When cobalt(II,III) sulfide [No. 227] is calculated with r2SCAN, the maximum local moment m<sub>max</sub> is 2.00 Bohr magnetons, the magnetisation μ<sub>0M</sub> is 0.00 T and the energy of the lowest non-ferromagnetic order relative to the ferromagnetic state is -127.8 meV per magnetic atom.
We ran r2SCAN+rVV10 on ZnMnTe2 [R3m] and found that its maximum local moment m<sub>max</sub> is 4.31 Bohr magnetons, its magnetisation μ<sub>0M</sub> is 0.00 T and its energy of the lowest non-ferromagnetic order relative to the ferromagnetic state is -78 meV per magnetic atom.